First-principles data

Crystal	Case	Theory	Remark	Reaction energy at infinite separation of the adsorbed species [eV]
the reaction cyclo[C(CH3)CH2CH2CHCH]* → MeCpH* + H* on Rh(100)	MeCpH: 1-methylcyclopentadiene	rev-vdW-DF2	not checked against measurements	-0.48
dissociation of adsorbed NH₃ into NH₂* and H* on Ru(101̄5) bearing 1.2 2,4-dimethylpentadienyl per nm²	1.69 nm² cell, dmpd: 2,4-dimethylpentadienyl	r2SCAN+rVV10//rev-vdW-DF2	not checked against measurements	-0.56
loss of one H atom from adsorbed C₂H₆ to the Ir(100) surface, leaving C₂H₅* and H*	-	RPBE//rev-vdW-DF2	not checked against measurements	-0.13
reaction Zr(C2H5)Cp2Cl* + H* → ZrCp2Cl* + C2H6* on Al-terminated D023-ZrAl3(110)	-	RPBE//rev-vdW-DF2	this method puts whole depositions too far uphill	-0.83